Simulation summary

zinc-blende GaAs, nearest-neighbor N_{As}–Ga_{As} pair, charge 0, spin 1, about Cs symmetry, nucleus: Ga with 3 As at 2.44 to 2.45 Å and 1 Ga at 2.59 Å, 2.59 Å from the atom with the most spin, mean of 2 alike / DD-PBE0 on HSE06 geometries (remark: the ground state is unsure) / net spin on the atom (in its Voronoi cell) 0.218 electrons